PBEsol gives the (11-20) surface of InGa4P5 (indium gallium phosphide) [R3m, No. 160] (t_film = 3.9 Å) a surface energy γ of 0.64 J/m^2.